1. dissociation of adsorbed Mo(CH₂CHCH₂) into adsorbed Mo(CH₂CCH₂) and H on Mo(111): harmonic transition-state theory on r2SCAN+rVV10//rev-vdW-DF2 (remark: the same calculation in rev-vdW-DF2 missed its lab check on barriers) log10(k1/s⁻¹), forward step, T = 200 °C 5.5, log10(k1/s⁻¹), forward step, T = 300 °C 6.7, log10(k1/s⁻¹), forward step, T = 400 °C 7.6, log10(k_rev/s⁻¹) at 300 °C, per site at unit coverages 4.7